Calculated properties

* cubic indium oxide, Cl_O defect, in the q = +1 charge state: PBEsol Cl self-force constant along the softest principal axis 5.3 eV/Å², intermediate principal value of the onsite force-constant tensor Φii of the chlorine atom 6.4 eV/Å², maximum principal value of the onsite force-constant tensor Φii of the chlorine atom 16.6 eV/Å²